Formula  System  Functional  Remark  Binding energy of the Cu 2p3/2 photoemission line (zero at the Fermi level, calibrated using one measured line) [eV]  Cu 2p3/2 binding energy shift relative to the substrate peak [eV]  Initial-state component of the Cu 2p3/2 binding energy shift with respect to the substrate line [eV]  Final-state term of ΔEB(Cu 2p3/2) relative to the substrate peak [eV]
adsorbate-free Cu(111)  surface Cu atom (bonded to 9 Cu, and to Si of the adsorbate; level with the adsorbate-free surface's top heavy atom; Cu-Cu 2.49 to 2.54 Å, Cu-adsorbate Si 2.83 Å) beside intact adsorbed SiF2, adsorbate coverage of 1.14 per nm²  r2SCAN ΔSCF on r2SCAN+rVV10 geometries  its lab check passed, but had no case like this  932.59  -0.21  -0.35  0.14